{"formula": "Sr3CaBi2O9", "sg": "P-1", "xc": "r2SCAN meta-GGA", "splitting of the top two valence bands [eV]": 0.01}
{"formula": "SrY2S4", "sg": "Cmcm", "xc": "r²SCAN+rVV10", "splitting of the top two valence bands [eV]": 0.02}
{"formula": "Rb4K3O2I3", "sg": "Immm", "xc": "r²SCAN+rVV10", "splitting of the top two valence bands [eV]": 0.03}
{"formula": "orthorhombic barium dichloride", "sg": "Pnma", "xc": "r²SCAN+rVV10", "splitting of the top two valence bands [eV]": 0.00}
{"formula": "Fe2P-type barium diiodide", "xc": "r²SCAN+rVV10", "splitting of the top two valence bands [eV]": 0.00}
{"formula": "Rb2SbF5", "sg": "Cmcm", "xc": "r2SCAN meta-GGA", "splitting of the top two valence bands [eV]": 0.03}
{"formula": "C9H12O5", "sg": "P2_1", "xc": "r²SCAN+rVV10", "splitting of the top two valence bands [eV]": 0.00}
{"formula": "Sm2SeCl4", "sg": "C2/c", "xc": "r²SCAN+rVV10", "splitting of the top two valence bands [eV]": 0.00}
{"formula": "Li6HgI8", "sg": "Fm-3m", "xc": "r²SCAN+rVV10", "splitting of the top two valence bands [eV]": 0.00}
{"formula": "Cs3Y3ZrSe8", "sg": "R-3m", "xc": "r²SCAN+rVV10", "splitting of the top two valence bands [eV]": 0.00}
{"formula": "Tb(IO3)3", "sg": "P21/c", "xc": "r2SCAN meta-GGA", "splitting of the top two valence bands [eV]": 0.00}
{"formula": "RbNa2InBr6", "sg": "R3", "xc": "r²SCAN+rVV10", "splitting of the top two valence bands [eV]": 0.00}
{"formula": "K3Nb3O6(BO3)2", "sg": "P31m", "xc": "r2SCAN meta-GGA", "splitting of the top two valence bands [eV]": 0.00}
{"formula": "SrZrN2", "sg": "R-3m", "xc": "r2SCAN meta-GGA", "splitting of the top two valence bands [eV]": 0.00}
{"formula": "rubidium germyl (RbGeH3)", "sg": "P2_1/m", "xc": "r2SCAN meta-GGA", "splitting of the top two valence bands [eV]": 0.67}
{"formula": "C11H16N3O8P", "sg": "P-1", "xc": "r²SCAN+rVV10", "splitting of the top two valence bands [eV]": 0.00}
{"formula": "Rb4H2BrCl", "sg": "P2/m", "xc": "r²SCAN+rVV10", "splitting of the top two valence bands [eV]": 0.14}
{"formula": "C10H20N2O2", "sg": "P-1", "xc": "r²SCAN+rVV10", "splitting of the top two valence bands [eV]": 0.00}
{"formula": "AgGaPoSe", "sg": "I212121", "xc": "r²SCAN+rVV10", "splitting of the top two valence bands [eV]": 0.01}
{"formula": "Hf2ZrPt4Sb4", "sg": "I-42m", "xc": "r2SCAN meta-GGA", "splitting of the top two valence bands [eV]": 0.01}
{"formula": "BaAg2Te2", "sg": "I4/mmm", "xc": "r²SCAN+rVV10", "splitting of the top two valence bands [eV]": 0.00}
{"formula": "B2 potassium iodide", "xc": "r²SCAN+rVV10", "splitting of the top two valence bands [eV]": 1.40}
{"formula": "vacancy-ordered double perovskite thallium hexachlorozirconate", "sg": "Fm-3m", "xc": "r²SCAN+rVV10", "splitting of the top two valence bands [eV]": 0.00}
{"formula": "Hg3(AsO4)Br", "sg": "P2_13", "xc": "r2SCAN meta-GGA", "splitting of the top two valence bands [eV]": 0.00}